{"compound": "zinc-blende Si0.5Ge0.5", "space_group": "F-43m, no. 216", "system": "Ru-for-Si substitution (RuSi), chemically ordered alloy, defect charge 0", "method": "r²SCAN", "remark": "metastable, as the same atoms form a lower defect", "mean QTAIM charge q(Ge) of 4 atoms 2.4 Å from the centre of the defect [e]": -0.14, "mean QTAIM charge q(Si) of 12 atoms 3.9 Å from the centre of the defect [e]": 0.33}